First-principles data

Ho5In3 (space group I4/mcm) by anisotropic Eliashberg theory in r²SCAN => anisotropic Migdal–Eliashberg critical temperature Tc calculated with r²SCAN 0.8 K